Simulation summary

According to GFN1-xTB (tight binding), orthorhombic MoW2NbSe8 [Pmm2, No. 25] (-1.5% uniaxial strain along [001]) has a theoretical E_gap of 0.00 eV. At the DFT-PBEsol level, orthorhombic GeSi3C4 [Pmm2, No. 25] shows a theoretical E_gap of 1.31 eV.